Simulation summary

* RuFeTe4 in P2/m, no. 10: HSE06 with spin–orbit coupling undoped electrical conductivity over relaxation time at 600 K 0.00077 ×10¹⁸ per Ω m s, undoped electrical conductivity over relaxation time at 900 K 0.033 ×10¹⁸ per Ω m s
* AlFeSrO4 in I-4, no. 82: r²SCAN with spin–orbit coupling orbital moment μ_L of Fe with magnetisation parallel to [110] 0.015 Bohr magnetons, orbital moment μ_L of Fe with magnetisation parallel to [1 −1 0] 0.015 Bohr magnetons